First-principles data

Crystal	Symmetry	Case	Method	Result
LaYRuPd	F-43m, no. 216	Ag_Ru, substitution level 1/8	GGA-PBEsol	density of electronic states g(E) within roughly 0.4 eV on either side of the Fermi level 0.536 states/eV per atom
antifluorite Mg2Si	-	Ir_Mg, substitution level 1/32	PET-OMat-S (machine-learned potential)	ΔE_sub 0.6 eV
BaSc2Se4O12	P-1, no. 2	Fe_Se (site 2 of 2), substitution level 1/8	r²SCAN	net magnetic moment of the simulation cell (spin only) 4 Bohr magnetons; highest spin moment of any atom 2.888 Bohr magnetons
Gd2Ge2O7	C2/m	neutral O vacancy (site 3 of 3), 33-atom cell	GGA-PBEsol	net magnetic moment of the simulation cell (spin only) 42 Bohr magnetons; highest spin moment of any atom 6.855 Bohr magnetons